Simulation summary

According to PBEsol on r2SCAN+rVV10 geometries, a free-standing (110)-cut membrane of rutile-structured SnO2 (P42/mnm) comprising 4 cationic layers ((2×1) cell, 2 NH3(ads)/43 Å² on each side) (remark: not checked against measurements) has a γ_surf (mean of both faces, relative to the crystal and free NH3 at 0 K) of 0.0 J/m2, an excess energy over bulk rutile (space group P42/mnm) and isolated NH3 at 0 K of -14.3 meV per cation and a reaction energy per NH3 taken up by the bare film (negative if exothermic) of -1.582 eV.

According to r2SCAN on r2SCAN+rVV10 geometries, a slab model of the monoclinic Hf0.5Zr0.5O2 (011) surface (P21/c, free-standing, 8 cation layers) (Hf/Zr alternating plane by plane, after adsorption of 1 NH3 per side per 38 Å² cell) (remark: not checked against measurements) has a γ_surf (mean of both faces, relative to the crystal and free NH3 at 0 K) of 1.0 J/m2, a relative energy (references: bulk monoclinic P21/c and free NH3, 0 K) of 280.6 meV per cation and a reaction energy per NH3 taken up by the bare film (negative if exothermic) of -1.665 eV.

According to RPBE on rescaled PBEsol geometries, the CoSi2(597) surface (structure: fluorite (C1), reconstruction: none, vicinal to: (111), terrace termination: full Si-Co-Si layer, edge termination: lowest in PBEsol energy at mid-range μ, least coordinated atom: Si (CN 5), Si surplus over bulk and terraces: 1 per period) (remark: not checked against measurements) has a γ_surf (chemical potentials midway between the pure elements' limits) of 1.5 J/m2.

According to one-shot HSE06 on r2SCAN+rVV10 orbitals and geometries, an unsupported (112) nanosheet comprising 12 cationic layers of t-ZrO2 (P42/nmc) (hkl relative to a 3.6 Å × 3.6 Å × 5.2 Å cell, unpassivated) (remark: not checked against measurements; it may have no barrier to the lower form; only metastable) has a γ_surf (mean of both faces) of 1.5 J/m2 and an energy with respect to the bulk monoclinic (P21/c) phase of 392.0 meV per cation.

At the r2SCAN+rVV10 on rescaled PBEsol geometries level, the (501) surface of Ni in Fm-3m (unreconstructed, vicinal to (100)) (remark: not checked against measurements) shows a γ_surf of 3.0 J/m2. As measured, Ni (Fm-3m) has a mean surface energy of 2.28 J/m².

At the HSE06 on r2SCAN+rVV10 geometries level, an unsupported (112) nanosheet comprising 8 cationic layers of t-HfO2 (P42/nmc) (indexing cell 3.6 × 3.6 × 5.2 Å, biaxial strain: +3%, adsorbates: none) (remark: not checked against measurements; it may have no barrier to the lower form; only metastable) shows a γ_surf (mean of both faces, relative to the equally strained crystal) of 1.6 J/m2 and a ΔE vs. unstrained bulk m-phase (P21/c) of 670.4 meV per cation.

At the LDA on rescaled PBEsol geometries level, the (3 3 -2) surface plane of MoSi2 (C11b structure, unreconstructed step edge on a vicinal of (110), 3rd-lowest-energy termination (PBEsol, μ at the midpoint between the pure-element limits), minimum coordination 5 on Mo, 1 Si atom per period missing compared with bulk and terraces) (remark: not checked against measurements) shows a γ_surf (chemical potentials midway between the pure elements' limits) of 2.9 J/m2.

At the r2SCAN on r2SCAN+rVV10 geometries level, a free-standing (001)-cut membrane of rutile-structured TiO2 (P42/mnm) comprising 10 cationic layers ((2×2) cell, 4 HF(ads)/84 Å² on each side) (remark: not checked against measurements) shows a γ_surf (mean of both faces, relative to the crystal and free HF at 0 K) of 0.0 J/m2 and a reaction energy per HF taken up by the bare film (negative if exothermic) of -1.927 eV.